- Fe4CoPt3 in I4/mmm, tetragonal, (100) face, slab thickness = 5.6 Å: PET-OMat-S (machine-learned potential) surface energy 2.2 J/m²
- Ca3NiCu in P21/m: PET-OMat-S (machine-learned potential) shear modulus (Hill average) 15.44 GPa, Young's modulus (Hill average) 40.20 GPa, highest zone-centre vibration of the computed cell 214.2 cm⁻¹, Poisson's ratio (Hill average) 0.302, longitudinal speed of sound in a polycrystal 4.139 km/s, transverse speed of sound in a polycrystal 2.205 km/s